Calculated properties

| Crystal | Space group | Functional | Result |
|---|---|---|---|
| Cs2LaTh5O11N | P-3m1 | hybrid DFT (HSE06) | D_calc 8.37 g/cm3 |
| Ba2Cd3O5 | C2/m | DFT (r2SCAN) | D_calc 7.01 g/cm3; E_hull (compound itself excluded from the hull) 10 meV/atom; cohesive energy per atom 4.03 eV/atom |
| Ti7Al13 | P4/mmm | DFT (r2SCAN) | heat of formation -0.4 eV/atom |
| Hf2Zr4Pb2SnC4 | P-6m2 | DFT (r2SCAN) | magnetic moment per atom 0.0 Bohr magnetons per atom |
| K23Tl(CN2)12 | Cm | DFT (r2SCAN) | heat of formation -0.6 eV/atom |
| Sc2HfZrCN3 | R3m | DFT (r2SCAN) | shear modulus 181 GPa; Young's modulus (Y) 431 GPa |
| MnAl2O5 | Cmcm | DFT (r2SCAN) | largest site-resolved magnetic moment 2.42 μB; magnetization 0.00 T; energy gain of the FM state over the most stable alternative spin configuration -2 meV per magnetic atom |
| Mo2TeI2 | Cmcm | optB86b-vdW | magnetic moment per atom 0.0 Bohr magnetons per atom |
| SrCd2As2 | P-3m1 | DFT (r2SCAN) | theoretical bandgap 0.7 eV |
| CuMg4O5 | I4/m | r2SCAN+rVV10 | shear modulus 115 GPa; Young's modulus (Y) 282 GPa |
| Rb2HfSi3O9 (10-10) surface | P63/m | DFT (r2SCAN) | specific surface energy 0.9 J m⁻² |
| LaB6H | P4/mmm | DFT (r2SCAN) | cell volume per atom 9 Å³/atom |